DFT results

LAK on r²SCAN geometries run on amorphous In-Zn oxide (In:Zn = 5:1), Zn atom (bonded to 4 O; 3.55 Å from the defect) at an O vacancy (charge 0; the missing O was bonded to 3 In; nearest metals In at 1.8 Å, In at 1.9 Å, In at 2.2 Å, Zn at 3.4 Å and Zn at 3.5 Å) (remark: such values missed their lab check; a learned potential made the glass; it may ionize in a larger cell; includes a lasting rearrangement of the glass) finished: QCC C_Q for Zn-67 = 38.4 MHz
r2SCAN run on amorphous InGaZnO4 (cooled at 270 K/ps), Zn atom (bonded to 4 O; to 5 O without the defect; 1.73 Å from the defect) at an O vacancy with one H 4.0 Å away (charge -1; as H on metal; the missing O was bonded to 2 In and 1 Ga; the metals nearest to the vacant site are Zn at 1.7 Å, In at 2.0 Å, In at 2.5 Å, Zn at 3.0 Å and Ga at 3.5 Å) (remark: such values missed their lab check; a learned potential made the glass; it may ionize in a larger cell; metals trap two of the electrons, and in HSE06 such forms are almost never as stable as charge +1) finished: QCC C_Q for Zn-67 = -20.3 MHz, EFG asymmetry parameter η = 0.70